Within PBE0@PBE, a (112̄0) slab of ordered Cd₀.₅Hg₀.₅S (space group R3m) (4.2 Å thick layer) is found to have a calculated smallest direct gap of 3.176 eV.
Within r2SCAN, ScInGa4Al6N12 (space group P1) is found to have a CBM effective mass of 0.27 m_0.
Within PBE, SnSi3S8 (space group C2) is found to have a ΔE_mix vs. I4̄2d SnS₂ and I4̄2d SiS₂ of -4.752 meV/atom.
A neutral Cd-on-Zn antisite (site 3 of 4) in CdZn4S4Se (space group Cm) (30-atom cell) was studied in RPBE, where its calculated max. energy gap near E_F equals 0.866 eV and its calculated energy gap between occupied and unoccupied states equals 0.866 eV.
The point defect P_Ge (site 1 of 3) in ordered Ge₀.₇₅Si₀.₂₅ (space group P6̄m2) (1/24 substitution) was studied in AM05, where its calculated energy gap between occupied and unoccupied states equals 0.000 eV.
The neutral point defect Si_Co in CoNiSi (space group F4̄3m) (24-atom supercell, referenced to the pure elements) was studied in PET-OMat-S (machine-learned potential), where its ΔE_f equals -1.36 eV.
Within r2SCAN, LaSc (space group Pmma) is found to have a volumetric mass density of 4.927 g/cm3, a ⟨d_NN⟩ of 3.421 Å, an average distance from Sc to its 12 nearest neighbors of 3.594 Å and an average distance from La to its 12 nearest neighbors of 3.596 Å.
A (100) slab of YTiGe (space group P4/nmm) (10.0 Å thick layer) was studied in revPBE, where its density of states within about 0.2 eV of the Fermi energy equals 1.270 states/eV per atom.
A (100) slab of C54 titanium digermanide (6.3 Å thick layer) was studied in PW91 (remark: doubtful: it includes the strain energy of another functional's geometry), where its surface energy σ equals 1.51 J/m².
Within PBEsol, a (100) slab of aluminum antimonide (space group Cmcm) (8.2 Å thick layer) is found to have a ⟨d_NN⟩ of 2.745 Å, a film thickness t from the outermost nuclear positions of 5.801 Å and a separation of the closest pair of atoms of 2.719 Å.
Within PET-OMat-S (machine-learned potential), the neutral point defect V_Si (next to 3 C) in CSi₃ (space group R3m) (Si-rich limit, 28-atom supercell) is found to have a ΔE_f of -0.36 eV.
A (112̄0) slab of ordered Cd₀.₅Hg₀.₅Te (space group P3m1) (4.6 Å thick layer) was studied in LDA, where its electron affinity χ equals 3.71 eV.
Within PBEsol, a (110) slab of TaVC₂ (space group P4/mmm) (6.5 Å thick layer) is found to have a ⟨d_NN⟩ of 2.081 Å, a film thickness t from the outermost nuclear positions of 4.461 Å and a separation of the closest pair of atoms of 1.965 Å.
Within PBE, the point defect P_Te (site 6 of 6) in As₂SbTe₃ (space group P3m1) (1/18 substitution) is found to have a unit-cell edge length a of 4.127 Å, a lattice constant c of 23.78 Å, an avg. dopant–NN distance (6 neighbors) of 2.922 Å and a volume change per atom of -0.213 %.
Cd2Mg3Zn5Te10 (space group Pm) was studied in HSE06, where its calculated band gap equals 2.09 eV.
Within PBEsol, Cs₂PbGeIBr₅ (space group I4mm) (remark: doubtful: the cell and its end members may not have kept one structure) is found to have a ΔE_mix vs. Fm3̄m Cs₂PbGeI₆ and Fm3̄m Cs₂PbGeBr₆ of 4.255 meV/atom.
Within LDA, ordered MoSe₀.₅Te₁.₅ (space group P2₁/m) (remark: doubtful: it includes the strain energy of another functional's geometry) is found to have a formation energy from the elements of -0.34 eV/atom.
Within PET-OMat-S+D3(BJ) (machine-learned potential), the (001) surface of AgTaS3 (space group Pnma) (18.4 Å film) is found to have a surface energy σ of 0.32 J/m².
Within GLLB-SC, a sheet of HfPtS2Se2 (space group Pm) (1 layer) is found to have a calculated smallest direct gap of 1.549 eV.
The neutral point defect V_P (next to 4 In) in ordered In₀.₇₅Al₀.₂₅P (space group Pmm2) (simulation box of 32 atoms) was studied in PBE (remark: doubtful: the moment doesn't fit the electron count, so bands are partly filled on this k-mesh), where its total spin magnetic moment of the cell equals 0.847 μ_B and its maximum local spin moment equals 0.034 μ_B.
ZrMo3Te8 (space group Pm) was studied in rVV10, where its density of states within about 0.4 eV of the Fermi energy equals 0.529 states/eV per atom.
The point defect Mg_Al (site 5 of 6) in Al₆PAs₅ (space group Pm) (1/12 substitution) was studied in PBE+D3(BJ) (remark: doubtful: it includes the strain energy of another functional's geometry), where its energy of substitution equals 0.89 eV.
Cd₃SSe₂ (space group P3̄m1) was studied in PBEsol (remark: doubtful: the average over energy may be far from the value at the Fermi level itself, and can even change the other way), where its density of states within about 0.4 eV of the Fermi energy equals 0.265 states/eV per atom.
Within revTPSS, the neutral point defect Liᵢ in β-silicon nitride (simulation box of 28 atoms) is found to have a calculated max. energy gap near E_F of 4.346 eV and a calculated energy gap between occupied and unoccupied states of 0.000 eV. In experiments on undoped Si3N4 (amorphous), the band gap is 5.0 eV (stoichiometric).